Computed values

Calculations on the CH$_3$C(CH$_3$)O adsorbate on a Si/Ti-terminated (131) slab of C54-type TiSi$_2$ (bulk axes a < b < c) with rev-vdW-DF2 yield a minimum adsorbate–surface C–Si distance of 2.01 Å, a minimum adsorbate–surface O–Ti distance of 1.84 Å, a max. C-C bond length (adsorbate) of 1.53 Å and a C–O bond length in the adsorbate of 1.43 Å.
Calculations on adsorbed CHCCHC on Ni–Si-terminated NiSi(010) (lattice constants ordered b < a < c) with rev-vdW-DF2 (remark: the surface itself rearranges) yield a minimum adsorbate–surface C–Si distance of 1.85 Å, a minimum adsorbate–surface C–Ni distance of 2.01 Å, a max. C-C bond length (adsorbate) of 1.49 Å and a C–H bond length in the adsorbate of 1.10 Å.
Calculations on CpH adsorbed on Mo/Si-terminated tetragonal MoSi2(110) with rev-vdW-DF2 yield a minimum adsorbate–surface C–Si distance of 1.94 Å, a minimum adsorbate–surface C–Mo distance of 2.35 Å and a max. C-C bond length (adsorbate) of 1.54 Å.
Calculations on CHCHCCH adsorbed on Co/Si-terminated CoSi2(110) with rev-vdW-DF2 yield a minimum adsorbate–surface C–Si distance of 1.85 Å, a minimum adsorbate–surface C–Co distance of 2.04 Å, a length of the longest C-H bond within the adsorbed species of 1.10 Å and a max. C-C bond length (adsorbate) of 1.44 Å.